DFT results

When LaPd3Ga4 (P4/mmm) is calculated with r²SCAN, the minimum palladium–gallium bond distance d_min is 2.53 Å and the minimum lanthanum–palladium bond distance d_min is 3.33 Å. We ran r²SCAN on MgCu2As2 (I4/mmm) and found that its minimum copper–arsenic bond distance d_min is 2.46 Å and its minimum magnesium–arsenic bond distance d_min is 3.01 Å. We ran r²SCAN on HoPtSi (Pnma) and found that its minimum platinum–silicon bond distance d_min is 2.49 Å and its minimum holmium–silicon bond distance d_min is 2.95 Å. We ran r2SCAN+U on Ra3Nb2VO9 (P-3m1) and found that its minimum niobium–oxygen bond distance d_min is 1.94 Å, its minimum vanadium–oxygen bond distance d_min is 2.16 Å and its minimum radium–oxygen bond distance d_min is 2.92 Å.